Simulation summary

fluorite PtAl2(110) with 16.2 O atoms per nm², deposited at random and annealed, configurational average (2 samples), supercell area A = 148 Å² by r2SCAN + Boltzmann transport (remark: this method missed its lab check on pure metals) => degree of diffuse electron scattering, 1 - p (0 when purely specular) 0.860, one surface's contribution to (ρ − ρ0)d in a thick film, averaged over all current directions 12.51 μΩ cm nm, dρ/d(1/t) per surface in the thick-film limit, J ∥ [1-10] 12.09 μΩ cm nm, dρ/d(1/t) per surface in the thick-film limit, J ∥ [001] 12.93 μΩ cm nm